Computed values

the gas-phase dissociative electron attachment e⁻ + AcOEt → CH3C(O)OCH2 + CH3⁻ (parent molecule: ethyl acetate) was studied in ωB97M-V//ωB97X-D3(BJ) (remark: not checked against measurements; a structure keeps a stray imaginary mode), where its thermochemical threshold E_th(0 K) equals 3.74 eV. the gas-phase ion-pair formation e⁻ + GeMe2F2 → GeMe2F⁺ + F⁻ + e⁻ was studied in r²SCAN-D4//ωB97X-D3(BJ) (remark: not checked against measurements), where its thermochemical threshold E_th(0 K) equals 9.46 eV. the gas-phase ion-pair formation e⁻ + RuCl(NH2) → Ru(NH2)⁺ + Cl⁻ + e⁻ was studied in B2GP-PLYP-D3(BJ)//ωB97X-D3(BJ) (remark: not checked against measurements), where its thermochemical threshold E_th(0 K) equals 7.82 eV. the dissociative attachment process e + TiHF₂ → H⁻ + TiF₂ in the gas phase was studied in PBE0-D3(BJ)//ωB97X-D3(BJ) (remark: not checked against measurements), where its thermochemical threshold E_th(0 K) equals 2.07 eV.